Simulation summary

| Crystal | Space group | Case | Method | Remark | Result | experiment |
|---|---|---|---|---|---|---|
| zircon-type lutetium orthovanadate | I4_1/amd | +3% uniaxial strain along [001] | PET-OMat-S (machine-learned potential) | - | total energy per atom referenced to zero strain 7.996 meV per atom; uniaxial tensile stress (negative in compression) 6.327 GPa | - |
| 4H hexagonal silver | - | started as P63/mmc | LDA (VWN) | - | average DOS within approximately ±0.2 eV of the Fermi level 0.274 states/eV per atom | - |
| thallium monosulfide (TlS) | I4/mcm | - | r²SCAN | - | V/N 25 Å³ per atom | - |
| cesium manganese chloride (CsMnCl3) | R-3m | +3% uniaxial strain along [1-100] | r²SCAN | not the ground state; doubtful | hole effective mass (harmonic mean over directions) 1.401 m₀ | - |
| CdTe | P3m1 | - | PET-OMat-S (machine-learned potential) | doubtful: it includes the strain energy of another functional's geometry | E_f -0.2 eV per atom | CdTe (F-43m): formation enthalpy -92.5 kJ/mol, or -0.479 eV/atom (single crystal, 298 K) |
| Sr2MgWS6 | I4/m | - | vdW-DF-C09 | - | V/N 22 Å³ per atom | - |
| fluorite cadmium fluoride | - | - | r²SCAN | - | ρ_calc 6.332 g/cm³; nearest-neighbor distance averaged over all atoms 2.340 Å; unit-cell parameter a 5.404 Å; minimum distance from Cd to any other atom 2.340 Å | density 6.33 g/cm³ (298 K), a = 5.389 Å (fluorite) |
| Cs2AgYCl6 | Fm-3m | - | GGA-PBEsol | - | ρ_calc 3.802 g/cm³; nearest-neighbor distance averaged over all atoms 2.839 Å; unit-cell parameter a 10.57 Å; mean distance d_avg of the 6 nearest atoms from the Y site 2.606 Å | a = 10.698 Å (cubic elpasolite (K2NaAlF6 type)) |
| GeSi5N8 | I-4 | +3% biaxial strain in the (001) plane, other dimensions held | GFN1-xTB (tight binding) | - | m_e* 0.88 m₀ | - |
| TiMo | R-3m | - | LAK | - | average DOS within approximately ±0.2 eV of the Fermi level 1.130 states/eV per atom; Fermi velocity averaged over the Fermi surface 4.053 10⁵ m/s; ΔE relative to Cmmm 271.3 meV per atom | - |
| C7Si5 | Cm | - | AM05 | - | average DOS within approximately ±0.4 eV of the Fermi level 0.087 states/eV per atom | - |
| NaCo2BiO4 | P4/nmm | - | PBE+U | - | V/N 15 Å³ per atom | - |
| TiGeSi | C2/c | +1.6% biaxial strain in the (001) plane | GGA-PBEsol | - | unit-cell parameter a 4.960 Å; unit-cell edge length b 8.500 Å; unit-cell parameter c 4.956 Å; ρ_calc 5.454 g/cm³; nearest-neighbor distance averaged over all atoms 2.569 Å; shortest bond length from Si to its first coordination sphere 2.564 Å | - |
| TaNb2N3 | Pmn2_1 | -0.8% biaxial strain in the (001) plane | r²SCAN | - | distance from Nb to its farthest first-shell neighbor 2.238 Å; strain perpendicular to the (001) plane 0.453 % | - |
| Cu8SbAs3 | Amm2 | -0.5% biaxial strain in the (010) plane | GGA-PBE | - | V/N 15 Å³ per atom | - |
| Co3NiGeSi3 | R3 | - | PW91 | doubtful: it includes the strain energy of another functional's geometry | E_f -0.4 eV per atom | - |
| Rb4P3Br3 | Cm | - | HSE06@PBE | - | calculated energy gap 2.8 eV | - |
| cinnabar-type mercury telluride | - | +1% biaxial strain in the (0001) plane | PET-OMat-S+D3(BJ) (machine-learned potential) | - | total energy per atom referenced to zero strain 0.701 meV per atom; mean biaxial stress (tension positive) 0.317 GPa | - |
| Hf2Ti2C3N | R3m | - | PET-OMAD-S (machine-learned potential) | - | compression modulus 238 GPa | - |
| ilmenite-type magnesium metastannate | - | at 2.5 GPa | r²SCAN | - | V/N 11 Å³ per atom | - |
| wurtzite boron phosphide | P6_3mc | +1% biaxial strain in the (0001) plane | GGA-PBE | - | hole effective mass (harmonic mean over directions) 0.358 m₀; total energy per atom referenced to zero strain 2.865 meV per atom; mean biaxial stress (tension positive) 4.389 GPa | - |
| ZnSiN2 | R3m | +2.4% biaxial strain in the (0001) plane | GGA-PBEsol | without LO-TO splitting | highest phonon wavenumber at q = 0 (without LO–TO splitting) 973 cm-1 | - |
| SiSn | R3m | +3.6% shear strain between [1-100] and [11-20] | GGA-PBEsol | - | average DOS within approximately ±0.2 eV of the Fermi level 0.105 states/eV per atom; shear component of the stress tensor 1.016 GPa | - |
| Sc4InN5 | Immm | +1.2% uniaxial strain along [001] | r²SCAN | - | distance from N to its farthest first-shell neighbor 2.344 Å; average lateral strain -0.243 % | - |